{"compound": "amorphous GaZnO_x (Ga/Zn = 2/1)", "system": "O atom (bonded to 3 Ga; 2.77 Å from the defect) at an O vacancy holding one H (charge +1; as H on metal; the missing O was bonded to 2 Ga and 1 Zn; nearest metals Ga at 1.6 Å, Zn at 2.4 Å, Ga at 2.4 Å, Ga at 3.1 Å and Ga at 3.1 Å)", "method": "LAK on r2SCAN geometries", "remark": "such values missed their lab check; a learned potential made the glass", "quadrupole coupling C_Q of ¹⁷O [MHz]": 5.63}
{"compound": "a-InGaZnO4 with 6.9 surface OH sites per nm²", "system": "band of the Hf-Cl stretch of Cl bonded to Hf (mixed with the motion of the slab's own bonds; one mode per cell) at the reacting site before the step O-HfCl3* + H2O → O-HfCl2(OH)* + HCl (earlier: HfCl4 binds at O-H and loses Cl as HCl), 1.2 nm² surface cell", "method": "rev-vdW-DF2", "remark": "one small patch, and a learned potential made the glass; other bonds also changed, which the equation doesn't show", "mean length of the stretching bonds [Å]": 2.329}
{"compound": "intermediate in the aqueous cleavage of the Ge-O bond of Ge(OH)3-OH by acid hydrolysis with H3O⁺", "system": "3 further explicit waters, etchant at 1 mol/L, associative path; at this point: adduct", "method": "ωB97M-V/SMD//B3LYP-D4", "Ge-O Wiberg bond order (bond to the leaving group)": 0.40, "intrinsic atomic orbital charge on the central Ge [e]": 1.76, "intrinsic atomic orbital charge on the leaving O [e]": -0.69}
{"compound": "reconstructed m-HfO2(001) (initially bare) with 2.8 per nm² of O→2 Cl substitutions", "system": "recoil ejection of HfCl from the surface, single trajectory, E_recoil = 25.31 eV, HfCl with its bridging ligands kicked collectively along the outward normal, 5 Hf–O + 1 Hf–Cl + 1 Cl–Hf bonds to the surface, Hf depth 3.62 Å below the top atom, cell area 1.06 nm², 0 K, leaving fragment = kicked atoms + ligands still attached − any lost", "method": "r2SCAN molecular dynamics", "kinetic energy of the departing fragment along the normal (at 244.41 fs) [eV]": 3.24}
{"compound": "NiSi2", "space_group": "Fm-3m", "system": "interstitial O, most stable site, O next to 2 Si and 1 Ni, O taken from O2 gas", "method": "r2SCAN+rVV10 on rescaled r2SCAN geometries", "remark": "not checked against measurements", "solution energy (without zero-point energy) [eV]": -1.07, "solution energy (with zero-point energy from r2SCAN) [eV]": -1.02}
{"compound": "the reaction CoCl2* → CoCl* + Cl* on Al/Co-terminated CoAl(110) precovered with 14.3 Al per nm²", "system": "0.91 nm² cell", "method": "rev-vdW-DF2", "remark": "this method missed its lab check on clean surfaces' barriers", "energy of the transition state relative to the gas-phase reactant [eV]": -4.32}
{"compound": "reaction Ru(hfac)2(CO)2* → Ru(CF3C(O)CC(CF3)O)(hfac)(CO)2* + H* on Ru(0001) precovered with 5.0 O per nm²", "system": "1.59 nm² cell, hfac: hexafluoroacetylacetonate", "method": "harmonic transition-state theory on r2SCAN+rVV10//rev-vdW-DF2", "remark": "the same calculation in rev-vdW-DF2 missed its lab check on clean surfaces' barriers; the barrier may be too high, as the path starts above the reactants' lowest state; may be too fast, as any rise to the separated fragments isn't counted", "log10 of the forward rate constant in s⁻¹ (200 °C)": 0.5, "log10 of the forward rate constant in s⁻¹ (300 °C)": 2.5, "log10 of the forward rate constant in s⁻¹ (400 °C)": 4.0}
{"compound": "extra O atom at an interstitial site near the amorphous La2O3/amorphous SiO2 interface", "system": "at a depth of 3.2 Å in amorphous La2O3 from interface 1, bonded to 4 La + 1 O for q = +2 and to 4 La for q = -2", "method": "TASK", "remark": "one site in one model; a metastable level in HSE06; includes a wider rearrangement of the stack; the defect moves or rebonds away from this site; not converged with the cell's size; the same calculation in HSE06 missed its lab check", "transition level above valence band of amorphous La2O3 (+2/+1) [eV]": 1.25, "transition level above valence band of amorphous La2O3 (+1/0) [eV]": 0.79}
{"compound": "MgO with a hydroxylated (111) face carrying bridging OH at an areal density of 13.1 nm⁻²", "system": "F atom (bonded to W; one of 6 alike) of intact adsorbed WF6, coverage = 1.09/nm2", "method": "r2SCAN ΔSCF on r2SCAN+rVV10 geometries", "remark": "not checked against measurements; at best metastable, as a reacted form is lower; a bond of the surface opens; less sure, as electrons probably drifted into a level that the hole pulls down", "core-level F 1s binding-energy shift (relative to F bonded to W in gaseous WF6) [eV]": -6.15, "final-state (screening) part of the F 1s shift (relative to F bonded to W in gaseous WF6) [eV]": -1.19}
{"compound": "diamond (C)", "system": "Au substitutional, charge +1, spin 1, about C3v symmetry, nucleus: C with 4 C at 1.52 to 1.55 Å, 3.94 Å from the atom with the most spin, mean of 6 alike", "method": "HSE06", "isotropic ¹³C hyperfine coupling a [MHz]": 16.5, "axial ¹³C hyperfine coupling b (A∥ = a + 2b) [MHz]": 2.25, "net spin on the atom (in its Voronoi cell) [electrons]": 0.034, "net s spin on the atom (in its PAW sphere) [electrons]": 0.005, "net p spin on the atom (in its PAW sphere) [electrons]": 0.021}
{"compound": "gas-phase oxidative-addition pathway from CoCl2 + CH4 to CoH(CH3)Cl2", "method": "ωB97M-V//ωB97X-D3(BJ)", "Eckart tunneling factor at the highest transition state (100 °C, doublet path)": 1.4, "Eckart tunneling factor at the highest transition state (200 °C, doublet path)": 1.2, "Eckart tunneling factor at the highest transition state (300 °C, doublet path)": 1.1, "Eckart tunneling factor at the highest transition state (400 °C, doublet path)": 1.1}
{"compound": "clean silicon (100) surface with p(2×2) dimer buckling", "system": "band of the C-H stretch of CH2 bonded to C and N (the higher in wavenumber of 2 such; 2 modes per cell) at the reacting site after the step Hf(NEtMe)4 → Hf(NEtMe)3* + NEtMe*, 1.2 nm² surface cell", "method": "r2SCAN+rVV10", "remark": "not checked against measurements; the product may have lower forms", "infrared intensity (per cell, field normal to the surface) [km/mol]": 6.6}
{"compound": "the gas-phase protolysis NbBr5 + H2O2 → Nb(OOH)Br4 + HBr", "method": "ωB97X-D3(BJ)", "Nb-O distance (new bond in the first product) [Å]": 1.95, "Nb-O Mayer bond order (new bond in the first product)": 1.34, "Hirshfeld charge on the Nb in the first product [e]": 0.65, "H-Br distance (new bond in the second product) [Å]": 1.42, "H-Br Mayer bond order (new bond in the second product)": 0.99}
{"compound": "elementary step SiI2OCH(CH2N(CH3)2)(CH3)* → I* + SiIOCH(CH2N(CH3)2)(CH3)* on Ni/Si-terminated NiSi(010), axis setting b < a < c", "method": "harmonic transition-state theory on r2SCAN+rVV10//rev-vdW-DF2", "remark": "the same calculation in rev-vdW-DF2 missed its lab check on barriers; the surface itself rearranges; a lower minimum than the products' lies just after the saddle", "log10 of the backward rate constant in s⁻¹ (300 °C, per site at unit coverages)": 5.1}
{"compound": "gaseous HfCl3(OEt)", "system": "name: trichloro(ethoxo)hafnium", "method": "binary-encounter-Bethe (BEB) theory on Hartree-Fock orbitals with an ωB97M-V threshold", "remark": "not checked against measurements", "total electron-impact ionization cross section at 12 eV [Å²]": 0.172, "total electron-impact ionization cross section at 15 eV [Å²]": 1.76}
{"compound": "gaseous SbFBr", "system": "name: bromofluoroantimony", "method": "binary-encounter-Bethe (BEB) theory on G0W0 levels//ωB97X-D3(BJ)", "remark": "not checked against measurements", "electron-impact ionization rate coefficient (Maxwellian electrons, kT = 2 eV) [m³/s]": 3.9e-16, "electron-impact ionization rate coefficient (Maxwellian electrons, kT = 3 eV) [m³/s]": 2.8e-15, "electron-impact ionization rate coefficient (Maxwellian electrons, kT = 5 eV) [m³/s]": 1.6e-14, "electron-impact ionization rate coefficient (Maxwellian electrons, kT = 10 eV) [m³/s]": 7.6e-14}
{"compound": "AlIn3As4", "space_group": "P-43m, cubic", "system": "Er-on-Al substitution, ordered alloy", "method": "DD-RSH-CAM", "distance from the Er atom to its nearest neighbour, As (charge 0) [Å]": 2.75, "displacement of the Er atom from the lattice site (charge 0) [Å]": 0.02}
{"compound": "SiO2 on Si(110)", "system": "O atom (bonded to 2 Si at 1.61 to 1.64 Å with an angle of 149°; 2.4 Å from the defect's centre; 0.4 Å into the amorphous SiO2 from the interface) at interstitial H (charge +1; 0.6 Å into the Si from the interface) in a stack", "method": "PBEsol ΔSCF on HSE06 geometries", "remark": "atoms' shifts narrowly missed their lab check; one small model of the interface", "core-level O 1s binding-energy shift (relative to the same atom without the defect) [eV]": 0.68, "initial-state part of the O 1s shift (relative to the same atom without the defect) [eV]": 0.73, "final-state (screening) part of the O 1s shift (relative to the same atom without the defect) [eV]": -0.05}
{"compound": "hydroxylated anatase TiO2(001), with 4.7 terminal OH per nm²", "system": "N atom (in C6H18N3Zr; bonded to 2 C and Zr) of the adsorbed product of the step O-H* + Zr(NMe2)4 → O-Zr(NMe2)3* + HNMe2, coverage 0.78 per nm²", "method": "HSE06 ΔSCF on r2SCAN+rVV10 geometries", "remark": "not checked against measurements; the real surface's full reconstruction is left out; the product may have lower forms", "core-level N 1s binding-energy shift (relative to N bonded to 2 C and Zr in gaseous Zr(NMe2)4) [eV]": 0.19}
{"compound": "adsorbate-free Rh(111) surface", "system": "ordered monolayer of the phosphonic acid C11H23O3P (R-PO(OH)2 → RPO3H* + ½ H2, R = undec-10-enyl), 4.02 molecules per square nanometre, with 1 in the computational cell", "method": "BEEF-vdW on rev-vdW-DF2 geometries", "remark": "not checked against measurements", "reaction energy per molecule (from the uncoated surface and the gas, negative if favourable) [eV]": -1.52, "work function of the uncoated surface [eV]": 5.37}
{"compound": "interstitial fluorine at the (310)[001] Σ5 symmetric tilt grain boundary of L1₂ Al3Sc", "system": "one impurity atom per 1.06 nm²", "method": "PBEsol", "remark": "not checked against measurements; on the faces it's nearly two separate defects", "Rice-Wang change in the work of separation per solute atom (negative if embrittling) (solute at its most stable site on either fracture surface) [eV]": -1.90}
{"compound": "exchange reaction SiBr4(g) + SiH2I2(g) → SiBr3I(g) + SiH2BrI(g)", "method": "ωB97X-D3(BJ)", "reaction entropy at 298 K and 1 bar [J/(mol K)]": 17.0, "zero-point contribution to the reaction enthalpy [kJ/mol]": 0.2}
{"compound": "adsorbed CHCHCHC splitting into adsorbed CHCHC and CH on tetragonal MoSi2(110) with Mo/Si termination", "method": "r2SCAN+rVV10//rev-vdW-DF2", "remark": "the same calculation in rev-vdW-DF2 missed its lab check", "activation barrier from the adsorbed reactant [eV]": 1.45}
{"compound": "TaS3", "space_group": "C2/m, monoclinic", "system": "r2SCAN-relaxed structure, b < c < a", "method": "r²SCAN", "remark": "without dispersion, so weakly bound layers or chains may lie too far apart", "mean Fermi velocity [×10⁵ m/s]": 5.67}